Computed values

Hf9HgPb2 (P4/mmm)
functional: r²SCAN
density ρ: 14.15 g cm⁻³
formation energy ΔEcp relative to the most competing phases: 45 meV atom⁻¹
atomisation energy per atom: 5.34 eV atom⁻¹
density of states at the Fermi energy: 0.67 per eV per atom

cubic spinel ZnIn2O4
functional: r²SCAN
G-modulus: 64 GPa
tensile modulus: 170 GPa

hexagonal LaZn5(10-10)/cubic Ge(110) stack
functional: r2SCAN+rVV10
remark: this method failed a lab check: work of separation
work of interfacial separation: 2.39 J/m2

hexagonal LiCuS (P63/mmc, No. 194)
functional: HSE
computed min. direct gap: 2.07 eV